First-principles data

With r²SCAN, we obtain for interstitial P in Al8SbAs7 in F-43m (an ordered alloy) (remark: the guest may have taken a host atom's site) a distance from the P atom to its nearest neighbour, Al (charge +3) of 2.42 Å.
Calculations on a phosphorus dopant on an antimony site (P_Sb) in Al₂SbAs in P4̄m2, No. 115 (ordered alloy) with HSE06 yield a distance from the P atom to its nearest neighbour, Al (charge 0) of 2.42 Å and a displacement of the P atom from the lattice site (charge 0) of 0.01 Å.